When a free-standing (110) slab, 1.8 nm thick, of TiN (titanium mononitride) (Fm$\bar{3}$m, cubic) (12 atomic layers, 300 K, current along [1-10], by projection on atomic spheres) is calculated with DFT-r2SCAN (remark: magnetic here, unlike the bulk, perhaps spuriously; functionals differ widely on its moments), the relative contribution of atomic layer 1 from the top (titanium and nitrogen) to the ballistic conductance is 12.2 %, the relative contribution of atomic layer 2 from the top (titanium and nitrogen) to the ballistic conductance is 6.9 %, the relative contribution of atomic layer 3 from the top (titanium and nitrogen) to the ballistic conductance is 6.3 %, the relative contribution of atomic layer 4 from the top (titanium and nitrogen) to the ballistic conductance is 8.4 %, the relative contribution of atomic layer 5 from the top (titanium and nitrogen) to the ballistic conductance is 8.4 % and the relative contribution of atomic layer 6 from the top (titanium and nitrogen) to the ballistic conductance is 7.9 %.
When a free-standing (0001) slab, 0.48 nm thick, of MoP (molybdenum phosphide) (P$\bar{6}$m2, hexagonal) (3 atomic layers, both faces Mo-terminated, 300 K, current along [11-20], by projection on atomic spheres) is calculated with DFT-r2SCAN, the fraction of the ballistic conductance carried by layer 1 from the top (Mo) is 48.9 % and the fraction of the ballistic conductance carried by layer 2 from the top (P) is 2.2 %.
We ran DFT-r2SCAN on a free-standing 0.85 nm diameter [111] nanowire of NiAl (Pm-3m) (24 atoms per repeat, as Al12Ni12, 300 K, current along the wire, by projection on atomic spheres) and found that its fraction of the ballistic conductance carried by undercoordinated atoms is 75.0 %.
We ran DFT-r2SCAN on a free-standing 1.27 nm diameter [111] nanowire of Al (Fm-3m) (55 atoms per repeat, 300 K, current along the wire, by projection on atomic spheres) and found that its fraction of the ballistic conductance carried by undercoordinated atoms is 65.0 %.
When a suspended 0.82 nm diameter [100]-oriented nanowire of RuAl (ruthenium aluminide) (Pm$\bar{3}$m, cubic) (12 atoms per repeat, as Al6Ru6, 300 K, current along the wire, by projection on atomic spheres) is calculated with DFT-r2SCAN (remark: magnetic here, unlike the bulk, perhaps spuriously; functionals differ widely on its moments), the fraction of the ballistic conductance carried by undercoordinated atoms is 83.0 %.
When a free-standing 1.32 nm diameter [010] nanowire of TiSi2 (Fddd) (with a the shortest axis and c the longest, 81 atoms per repeat, as Ti27Si54, 300 K, current along the wire, by projection on atomic spheres) is calculated with DFT-r2SCAN (remark: partly reconstructed from the ideal cut; the k-mesh may miscount a channel), the fraction of the ballistic conductance carried by undercoordinated atoms is 64.0 %.
When a free-standing (111) slab, 1.22 nm thick, of CoAl (cobalt aluminide) (Pm$\bar{3}$m, cubic) (15 atomic layers, both faces Al-terminated, 300 K, current along [10-1], by projection on atomic spheres) is calculated with DFT-PBEsol, the fraction of the ballistic conductance carried by layer 1 from the top (Al) is 2.1 %, the fraction of the ballistic conductance carried by layer 2 from the top (Co) is 21.3 %, the fraction of the ballistic conductance carried by layer 3 from the top (Al) is 0.9 %, the fraction of the ballistic conductance carried by layer 4 from the top (Co) is 11.5 %, the fraction of the ballistic conductance carried by layer 5 from the top (Al) is 0.4 % and the fraction of the ballistic conductance carried by layer 6 from the top (Co) is 9.2 %.
We ran DFT-r2SCAN on a free-standing 1.12 nm thick (110) film of Mo (Im-3m) (5 atomic layers, with 7.1 H atoms/nm² adsorbed in an ordered layer on the top face, 300 K, current along [1-1-1], by projection on atomic spheres) and found that its fraction of the ballistic conductance carried by the adsorbed H atoms is 0.2 %, its proportion of the total ballistic conductance G$_{bal}$ in atomic plane 1, counting from the top is 27.5 %, its proportion of the total ballistic conductance G$_{bal}$ in atomic plane 2, counting from the top is 14.3 %, its proportion of the total ballistic conductance G$_{bal}$ in atomic plane 3, counting from the top is 15.9 %, its proportion of the total ballistic conductance G$_{bal}$ in atomic plane 4, counting from the top is 13.9 % and its proportion of the total ballistic conductance G$_{bal}$ in atomic plane 5, counting from the top is 28.3 %.
We ran DFT-r2SCAN on a free-standing (110) slab, 0.75 nm thick, of CoSi$_2$ (cobalt disilicide) (Fm$\bar{3}$m, cubic) (4 atomic layers, with 5 N atoms/nm² adsorbed in an ordered layer on the top face, 300 K, current along [1-10], by projection on atomic spheres) and found that its fraction of the ballistic conductance carried by the adsorbed N atoms is 4.1 %, its relative contribution of atomic layer 1 from the top (cobalt and silicon) to the ballistic conductance is 27.3 %, its relative contribution of atomic layer 2 from the top (cobalt and silicon) to the ballistic conductance is 25.4 %, its relative contribution of atomic layer 3 from the top (cobalt and silicon) to the ballistic conductance is 17.9 % and its relative contribution of atomic layer 4 from the top (cobalt and silicon) to the ballistic conductance is 25.4 %.
When a free-standing (110) slab, 0.63 nm thick, of RhAl (rhodium aluminide) (Pm$\bar{3}$m, cubic) (3 atomic layers, with 8 H atoms/nm² adsorbed in an ordered layer on the top face, 300 K, current along [001], by projection on atomic spheres) is calculated with DFT-r2SCAN, the fraction of the ballistic conductance carried by the adsorbed H atoms is 1.0 %, the relative contribution of atomic layer 1 from the top (aluminum and rhodium) to the ballistic conductance is 33.5 %, the relative contribution of atomic layer 2 from the top (aluminum and rhodium) to the ballistic conductance is 21.4 % and the relative contribution of atomic layer 3 from the top (aluminum and rhodium) to the ballistic conductance is 44.0 %.
We ran DFT-r2SCAN on a free-standing (110) slab, 1.03 nm thick, of AlPt (P2$_1$3, cubic) (18 atomic layers, both faces Al-terminated and cut 0.65 Å above the next Al/Pt layer, 300 K, current along [001], by projection on atomic spheres) and found that its fraction of the ballistic conductance carried by layer 7 from the top (Al) is 0.7 %, its relative contribution of atomic layer 8 from the top (aluminum and platinum) to the ballistic conductance is 6.8 %, its fraction of the ballistic conductance carried by layer 9 from the top (Pt) is 7.7 %, its fraction of the ballistic conductance carried by layer 10 from the top (Pt) is 7.5 %, its relative contribution of atomic layer 11 from the top (aluminum and platinum) to the ballistic conductance is 6.7 % and its fraction of the ballistic conductance carried by layer 12 from the top (Al) is 0.7 %.
We ran DFT-r2SCAN on a free-standing (010) slab, 1.84 nm thick, of NiSi (nickel monosilicide) (Pnma, orthorhombic) (11 atomic layers, with 3.5 N atoms/nm² adsorbed in an ordered layer on the top face, 300 K, current along [100], by projection on atomic spheres) and found that its relative contribution of atomic layer 6 from the top (nickel and silicon) to the ballistic conductance is 9.6 %, its relative contribution of atomic layer 7 from the top (nickel and silicon) to the ballistic conductance is 9.3 %, its relative contribution of atomic layer 8 from the top (nickel and silicon) to the ballistic conductance is 9.1 %, its relative contribution of atomic layer 9 from the top (nickel and silicon) to the ballistic conductance is 9.0 %, its relative contribution of atomic layer 10 from the top (nickel and silicon) to the ballistic conductance is 9.4 % and its relative contribution of atomic layer 11 from the top (nickel and silicon) to the ballistic conductance is 12.5 %.